At the optB86b-vdW level, an α-In₂Se₃-type In₂S₃ bilayer with AbBcA BaCcB stacking and the fourfold-coordinated cations of both layers away from the interface (compressive normal stress of 1 GPa across the layers, letters run bottom to top, capital letters denote anions) (remark: not checked against measurements; a layer's own planes slip at some shifts, so it may keep its form only by symmetry) shows a spacing of the atomic planes bounding the van der Waals gap of 2.744 Å, a potential step (top vacuum minus bottom vacuum) of 13.9 mV, a rigid-layer shear (C) mode frequency of 18.8 cm-1, a wavenumber of the rigid-layer breathing mode of 31.9 cm-1 and an average electrostatic potential at the top-layer atoms relative to the bottom-layer atoms of 13.6 mV.